When gaseous NbOF (name: fluorooxoniobium) is calculated with PBE0-D3(BJ)//ωB97X-D3(BJ) (remark: the singlet is spin-contaminated, so the true gap is probably about twice this), the E(singlet) − E(triplet) is 0.29 eV. When gaseous RhCl(OH)⁺ (triplet, cation of: chloro(hydroxo)rhodium) is calculated with B2GP-PLYP-D3(BJ)//ωB97X-D3(BJ) (remark: the singlet is spin-contaminated, so the true gap may differ much), the E(singlet) − E(triplet) is 0.20 eV.